First-principles data

| Crystal | Symmetry | System | Method | Result | measured |
|---|---|---|---|---|---|
| RaSrPdF₆ | Aea2, orthorhombic | - | r2SCAN | average Bader volume per Ra atom 27.3 Å^3; average Bader volume per Sr atom 17.2 Å^3; average Bader volume per Pd atom 18.4 Å^3; average Bader volume per F atom 15.5 Å^3 | - |
| NbCo5Ga4 | P4/mmm | - | r2SCAN | net magnetization 0.00 μB/atom | - |
| NaBa4Ru3O12 | P63mc | - | r2SCAN | nearest-neighbour Ru–O distance 1.86 Å; nearest-neighbour Na–O distance 2.24 Å; nearest-neighbour Ba–O distance 2.86 Å | - |
| Er(SO4)(OH) | P21/c | - | r2SCAN | ratio of bulk to shear moduli (K/G) 1.70; longitudinal speed of sound 5.00 km s⁻¹; vt 2.88 km s⁻¹; vm 3.19 km s⁻¹; Debye temperature 431 K; minimum lattice thermal conductivity 1.2 W m⁻¹ K⁻¹ | - |
| RbSnI2Br | P21/m | - | r²SCAN+rVV10 shifted to the HSE06 gap | RI at 589 nm (vibration direction 23° from a) 2.13; refractive index n for 589 nm light polarised at 41° to the c axis 2.27; nb(589 nm) 2.27 | - |
| CsMnO4 | Pnma | - | r2SCAN | zz component of the Cs electric-field-gradient tensor in its principal axis system -3.56 ×10²¹ V/m²; ηQ(Cs) 0.78; absolute value of the nuclear quadrupole coupling constant of cesium 0.296 MHz; highest pure quadrupole resonance frequency of cesium 0.059 MHz; zz component of the Mn electric-field-gradient tensor in its principal axis system -0.68 ×10²¹ V/m²; ηQ(Mn) 0.39 | - |
| Cs₄Fe₃F₁₀ | Cmce, orthorhombic | - | r²SCAN+U | n-type DOS effective mass 13 m_e; 300 K effective density of conduction-band states NC 1.2e+21 cm⁻³; energy distance to the next-lowest conduction band with the same spin orientation 0.21 eV; mh* (DOS) 30 m_e; effective DOS Nv (T = 300 K) 4.2e+21 cm⁻³; separation of the two highest valence bands in the VBM spin channel 0.02 eV | - |
| Ba₆Sr₂RhPd | Fm3̄m, cubic | - | r2SCAN | nearest-neighbour Ba–Rh distance 3.10 Å; nearest-neighbour Ba–Pd distance 3.22 Å; nearest-neighbour Ba–Sr distance 4.47 Å | - |
| SrPdGe | P21/c | - | r2SCAN | electronic density of states at the Fermi level N(EF) 0.25 per eV per atom | - |
| Y₄BiSb₂Se | P2/m, monoclinic | 121Sb Mössbauer spectroscopy | r²SCAN+rVV10 | mean isomer shift δ with respect to InSb 1.63 mm/s | - |
| CaPd₂AsP | I4/mmm, tetragonal | - | r2SCAN | zz component of the Ca electric-field-gradient tensor in its principal axis system 0.53 ×10²¹ V/m²; ηQ(Ca) 0.00; absolute value of the nuclear quadrupole coupling constant of calcium 0.520 MHz; highest pure quadrupole resonance frequency of calcium 0.111 MHz; zz component of the As electric-field-gradient tensor in its principal axis system -12.2 ×10²¹ V/m²; ηQ(As) 0.00 | - |
| Sr3ScHf2O9 | P-3m1 | - | r2SCAN | average Bader volume per Sr atom 17.4 Å^3; average Bader volume per Sc atom 7.9 Å^3; average Bader volume per Hf atom 9.5 Å^3; average Bader volume per O atom 14.5 Å^3 | - |
| SrGe₇P₁₂ | R3̄, rhombohedral | - | r2SCAN | conduction-band effective mass 0.79 m_e | - |
| Zn₂Fe(PO₄)₂·4H₂O | P2₁/c, monoclinic | - | r²SCAN+U | mean Bader charge on zinc atoms 1.41 e; mean Bader charge on iron atoms 1.57 e; mean Bader charge on hydrogen atoms 0.63 e; mean Bader charge on phosphorus atoms 3.88 e; mean Bader charge on oxygen atoms -1.44 e | - |
| Rb₂TlSbF₆ | R3, rhombohedral | - | r2SCAN | computed band gap 4.29 eV | - |
| Ta₆Zn₇ | R3̄m, rhombohedral | - | r2SCAN | hyperbolic window width 0.00 eV; average imaginary part of the interband relative permittivity (800–2500 nm) 45 | - |
| Ti₄TaIn₃ | I4/mmm, tetragonal | - | r2SCAN | reflectance (λ = 450 nm) 48 %; reflectance (λ = 550 nm) 57 %; reflectance (λ = 633 nm) 59 %; reflectance (λ = 650 nm) 59 % | - |
| Sr₅Al₂Sb₆ | Pnma, orthorhombic | - | r²SCAN+rVV10 | aluminum 3p occupation number per atom 2.0; antimony 5s occupation number per atom 1.7; VBM-referenced center of mass of the occupied Sb 5s partial DOS -8.87 eV; antimony 5p occupation number per atom 4.3; VBM-referenced center of mass of the occupied Sb 5p partial DOS -1.91 eV | - |
| C₆H₁₆O₄SSn | P1̄, triclinic | - | r²SCAN+rVV10 | zz component of the Sn electric-field-gradient tensor in its principal axis system -53.2 ×10²¹ V/m²; ηQ(Sn) 0.16; zz component of the S electric-field-gradient tensor in its principal axis system -3.95 ×10²¹ V/m²; ηQ(S) 0.79; absolute value of the nuclear quadrupole coupling constant of sulfur 6.63 MHz; highest pure quadrupole resonance frequency of sulfur 3.64 MHz | - |
| PdPt₂In₂ | C2/c, monoclinic | - | r2SCAN | N_4d(EF) of Pd in states/(eV·Pd atom) 0.25; N_5d(EF) of Pt in states/(eV·Pt atom) 0.27; N_5s(EF) of In in states/(eV·In atom) 0.085; N_5p(EF) of In in states/(eV·In atom) 0.25 | - |
| NaAcMo₂O₈ | I4̄, tetragonal | - | r²SCAN+SOC | valence-band spin-splitting energy 0.00 meV; spin-splitting energy ΔE (CB) 1 meV | - |
| Zr₆NbAu₅ | Cmmm, orthorhombic | - | r2SCAN | ΔHf -0.43 eV/atom | - |
| C₁₀H₆Br₂O₂S₃ | P1̄, triclinic | - | r²SCAN+rVV10 | carbon 2p occupation number per atom 2.7; VBM-referenced center of mass of the occupied C 2p partial DOS -5.30 eV; hydrogen 1s occupation number per atom 0.6; VBM-referenced center of mass of the occupied H 1s partial DOS -6.29 eV; oxygen 2p occupation number per atom 4.8; VBM-referenced center of mass of the occupied O 2p partial DOS -3.96 eV | - |
| Y3AgZn8 | R3m | - | r2SCAN | elastic constant C11 127 GPa; elastic constant C12 56.5 GPa; elastic constant C13 53.6 GPa; elastic constant C33 130 GPa; elastic constant C44 29.6 GPa; elastic constant C14 -10.2 GPa | - |
| LiBiO₃ | Pccn, orthorhombic | - | r2SCAN | computed minimum direct band gap 0.72 eV; computed fundamental gap including spin–orbit effects 0.75 eV | optical gap 1.8 eV (diffuse reflectance) |
| Ti₉Cr₄Co | P6₃/mmc, hexagonal | - | r2SCAN | net magnetization 0.17 μB/atom | - |
| MnSnGeO₆ | P4₂nm, tetragonal | - | r²SCAN+U | in-plane (ab) hole effective mass 1.4 m_e; c-axis hole mass mh,c 1.9 m_e | - |
| Sr4CaS5 | I4/mmm | - | r²SCAN+rVV10 shifted to the HSE06 gap | optical absorption edge at 1 μm⁻¹ (direct transitions only) 3.92 eV; computed absorption onset energy minus bandgap 0.51 eV; optical absorption edge at 10 μm⁻¹ (direct transitions only) 4.10 eV; α_direct at λ = 589 nm 0.00 per μm; limiting efficiency of a 0.5-micrometre-thick solar cell based on the direct absorption spectrum 0.1 % | - |
| PdCuSb₄ | P2₁/c, monoclinic | - | r2SCAN | zz component of the Pd electric-field-gradient tensor in its principal axis system -1.86 ×10²¹ V/m²; ηQ(Pd) 0.38; absolute value of the nuclear quadrupole coupling constant of palladium 29.6 MHz; highest pure quadrupole resonance frequency of palladium 8.66 MHz; zz component of the Cu electric-field-gradient tensor in its principal axis system -0.99 ×10²¹ V/m²; ηQ(Cu) 0.27 | - |
| BiMnO₃ | Cc, monoclinic | - | r²SCAN+U | magnetic moment at the Mn site 3.47 μB | BiMnO3 (monoclinic perovskite, C2): ordered moment 3.2 μB (for Mn, 20 K, neutron powder diffraction) |
| CmSI | R-3m | - | r²SCAN+rVV10 | Cm 6d PDOS per atom integrated over occupied states 1.8; Cm 5f PDOS per atom integrated over occupied states 7.1; centroid of the occupied Cm 5f PDOS (VBM set to zero) -2.39 eV; sulfur 3p occupation number per atom 4.6; VBM-referenced center of mass of the occupied S 3p partial DOS -2.09 eV; iodine 5p occupation number per atom 5.3 | - |
| Hf₄C₂AsTe | P6̄m2, hexagonal | - | r2SCAN | electronic density of states at the Fermi level N(EF) 0.29 per eV per atom | - |